Simulation summary

Cd3MnS2Se2 (R-3m, rhombohedral)
functional: MACE-MPA-0 (machine-learned potential)
remark: without LO-TO splitting
maximum zone-center phonon frequency (no LO-TO splitting): 236 1/cm

cubic molybdenum monocarbide
functional: r2SCAN meta-GGA
heat of formation: 0.10 eV/atom
observed: MoC (phase not stated): formation enthalpy -2 kcal/mol, or -0.0434 eV/atom (298 K)

MgNi8 (I4/mmm, tetragonal)
functional: SCAN+rVV10
net magnetization: 0.53 μB/atom

CaCdOS (P63mc, hexagonal), at the lattice parameters of CaZnOS
functional: MACE-MPA-0 (machine-learned potential)
C44: 17.02 GPa
Poisson's ratio (Voigt–Reuss–Hill average): 0.403
polycrystalline longitudinal sound velocity: 5.432 km/s
transverse wave speed cT in a polycrystalline solid: 2.194 km/s
Debye temperature ΘD from the average sound velocity: 283.9 K